{"compound": "m-hafnium dioxide", "system": "hydrogen-scandium pair (Hᵢ–Sc(Hf)), net spin 1 μB at charge +1 and 0 μB at charge 0", "method": "hybrid DFT (HSE06)", "remark": "the host itself traps this carrier about as well", "charge-state transition level (+/0) referenced to the VBM [eV]": 0.34, "charge-state transition level (+/0) under the CBM [eV]": 5.38}